Calculated properties

hexagonal LuZn3PAs2 (P-6m2, No. 187), +1% uniaxial strain along [0001]
functional: PBE0@PBE
computed band gap: 2.22 eV

Ti2N2O (Cmc21), -1% uniaxial strain along [001]
functional: PBE
computed min. direct gap: 2.163 eV

ZnSnO2 (P4mm)
functional: LDA
ΔE_f: -1.50 eV/atom

monoclinic Ba4InNbO8 (C2/m, No. 12), at 12 GPa
functional: PBE
volume: 15.5 Å3/atom

Sr2Pd2NiBi4 (I4/mmm)
functional: PBE
net magnetic moment μ: 0.00 μ_B/atom

La2FeScO6 (P4/mmm)
functional: MS2
density of states within about 0.2 eV of the Fermi energy: 0.288 states/eV per atom
spin polarization near E_F: -99.94 %

MnCrO4, isolated sheet
functional: WC
remark: doubtful
net magnetic moment μ: 0.83 μ_B/atom

orthorhombic Li2Pt5Zn5 (Cmm2, No. 35), -0.5% biaxial strain in the (001) plane
functional: PBE
density of states within about 0.4 eV of the Fermi energy: 0.342 states/eV per atom

orthorhombic Sr2CdGeO5 (Pmm2, No. 25), on the lattice of Ba2CdGeO5
functional: PBE
density of states within about 0.2 eV of the Fermi energy: 0.144 states/eV per atom

rhombohedral ordered CdSe0.2Te0.8 (R3m, No. 160)
functional: PBE+D3
ΔE_f: -0.39 eV/atom

Ag5InSnSb (Pmm2), -1.5% biaxial strain in the (001) plane
functional: PBEsol
density of states within about 0.2 eV of the Fermi energy: 0.321 states/eV per atom
energy relative to the unstrained structure: 2.371 meV per atom
average of the two in-plane principal stresses (tension taken as positive): -0.941 GPa

trigonal Na2VF6 (P-3m1, No. 164)
functional: PBE+D3(BJ)
theoretical density: 3.175 g/cc
avg. NN distance r_NN: 1.989 angstrom
a: 5.370 angstrom
length of lattice vector c: 4.416 angstrom
⟨d_NN⟩ (Na site, 3-fold coordination): 2.446 angstrom